Computed values

| crystal | space group | functional | remark | energy difference ΔE with respect to the P213 phase [meV per atom] |
|---|---|---|---|---|
| RuSi | P6_3/mmc | DFT (LDA) | doubtful: it includes the strain energy of another functional's geometry | 264.8 |
| CoSi | Fm-3m | DFT (LDA) | doubtful: it includes the strain energy of another functional's geometry | 762.8 |